Calculations on the reaction Hf(OiPr)4 → C12H27HfO4* + H* (by C-H scission; Hf(OiPr)4 = tetraisopropoxohafnium) at a full inhibitor layer of butanethiol (bound by BuSH → C4H9* + S* + ½ H2; 2.7 per nm²) on pristine W(110) (lateral cell area 1.48 nm², under 10 Pa of gas) with transition-state theory on rev-vdW-DF2//r2SCAN+rVV10 (remark: not checked against measurements; an unconfirmed saddle; its electronic state is in doubt; with estimated vibrations) yield an Arrhenius activation energy of the surface reaction starting from the adsorbed state at 250 °C of 1.24 eV and a lg(k/s⁻¹) for the reaction starting from the adsorbed state, 250 °C of -2.3. Calculations on the reaction Ru(acac)2(CO)2* → Ru(CH3C(O)CHC(CH2)O)(acac)(CO)2* + H* on Ru(0001) precovered with 13.2 Al per nm² (1.59 nm² cell, acac: acetylacetonate) with r2SCAN+rVV10//rev-vdW-DF2 (remark: the same calculation in rev-vdW-DF2 missed its lab check on clean surfaces' barriers; the surface itself rearranges; the search may have missed a lower arrangement of the layer; it binds differently on the clean surface) yield a coverage-induced shift of the transition-state energy from its clean-surface value, both relative to the gas phase of 1.06 eV. Calculations on an O atom (bonded to 3 In and 1 Zn; 3.93 Å from the defect) at an O vacancy holding two H (charge +2; as one H on metal and a hydroxyl; the missing O was bonded to 2 Ga and 1 Zn; nearest metals Ga at 1.8 Å, Ga at 1.9 Å, Zn at 2.5 Å, Zn at 3.9 Å and Ga at 3.9 Å) in amorphous-phase InGaZnO$_{4}$ with LAK on r2SCAN geometries (remark: such values missed their lab check; a learned potential made the glass) yield an oxygen-17 quadrupolar coupling C_Q of -2.25 MHz. With r2SCAN+rVV10, we obtain for the reaction OH* + CF3COOH → O2CCF3* + H2O (surface group's replacement) on α-cristobalite SiO2(101) with 4.9 single silanols per nm² (1.63 nm² cell) (remark: the saddle covers only a later part of the step) a Bader atomic charge Q(Si) of the reacting atom in the transition-state structure of 3.36 e and a Bader atomic charge Q(H) of the reacting atom in the transition-state structure of 0.63 e. Calculations on a vacuum-separated HfO$_{2}$ ($\bar{1}$11) slab containing 5 cation layers and constructed from the monoclinic structure (space group P21/c) (pristine surface) with r2SCAN+rVV10 (remark: not checked against measurements) yield an average surface M–O_2c bond length of 1.97 Å, an average net atomic charge (Bader) of surface oxygen with 2 cation neighbors of -1.21 e, an average surface M–O_3c bond length of 2.13 Å, an average net atomic charge (Bader) of surface oxygen with 3 cation neighbors of -1.33 e, an average surface M–O_4c bond length of 2.18 Å and an average net atomic charge (Bader) of surface oxygen with 4 cation neighbors of -1.35 e. Calculations on V$_\text{C}$ in 4H-SiC (P6$_{3}$mc) (4H polytype, charge +1, spin 1/2, on the quasi-cubic site of C, about Cs symmetry, nucleus: C with 4 Si at 1.86 to 1.89 Å, 4.87 Å from the atom with the most spin, mean of 4 alike) with HSE06 yield a carbon-13 contact hyperfine coupling of 18.3 MHz, a ¹³C anisotropic hyperfine parameter b (A∥ = a + 2b) of 2.65 MHz, a local spin population from Voronoi analysis of 0.028 electrons, a s-projected spin magnetization within the atom's PAW sphere of 0.003 electrons and a p contribution to the site's PAW-sphere spin magnetisation of 0.013 electrons. With transition-state theory on rev-vdW-DF2//r2SCAN+rVV10, we obtain for the reaction O-H* + Ru(cymene)(chd) → O-Ru(cymene)(chd·H)* (Ru(cymene)(chd) = (1,3-cyclohexadiene)(p-cymene)ruthenium) on amorphous Al2O3 with 7.2 OH per nm² (1.11 nm² cell, gas at 10 Pa) (remark: this method missed its lab check on sticking probabilities; a lower path may exist; crowded by its periodic images; includes a surface proton's move; one patch of a glass that a learned potential made; the product can fall back, so it assumes a further step that takes 1 s; the saddle may be that of another motion; the slab has a lower form) a log10 of the net turnover frequency in s⁻¹ at 150 °C, neglecting competing reactions of -13.0, a log10 of the net turnover frequency in s⁻¹ at 250 °C, neglecting competing reactions of -13.6, a log10 of the net turnover frequency in s⁻¹ at 350 °C, neglecting competing reactions of -14.0 and a log10 of the net turnover frequency in s⁻¹ at 450 °C, neglecting competing reactions of -14.3. Calculations on the gas-phase metathesis of ScBr$_{3}$ with SiH$_{3}$N(CH$_{3}$)$_{2}$ to form Sc(N(CH$_{3}$)$_{2}$)Br$_{2}$ and SiH$_{3}$Br with ωB97M-V//ωB97X-D3(BJ) (remark: not checked against measurements) yield a molar reaction enthalpy Δ$_{r}$H at T = 298 K of 39.1 kJ mol⁻¹, a ΔG of reaction at 100 °C and 1 bar of 41.2 kJ mol⁻¹, a ΔG of reaction at 200 °C and 1 bar of 41.8 kJ mol⁻¹, a ΔG of reaction at 300 °C and 1 bar of 42.5 kJ mol⁻¹ and a ΔG of reaction at 400 °C and 1 bar of 43.2 kJ mol⁻¹. Calculations on the dissociation of adsorbed BH$_{2}$Br into adsorbed BH$_{2}$ and Br on Mo(111) with optB88-vdW//rev-vdW-DF2 (remark: the same calculation in rev-vdW-DF2 missed its lab check; no saddle, as the path falls straight to the products; a reactant or product has no intact minimum) yield a highest energy on the proposed pathway, relative to the vapor-phase reactant of -2.29 eV. With r2SCAN+rVV10, we obtain for the etch step (*Si)2(*SiF)SiF + HCl(g) → (*Si)2SiClF + *SiHF (HCl breaking the Si-Si dimer bond) on Si(100)-2×1 with the dangling bond of every dimer atom saturated by one F (cell area 1.18 nm²) an equilibrium length of the product's new Si-Cl bond of 2.04 Å and an equilibrium length of the product's new Si-H bond of 1.47 Å.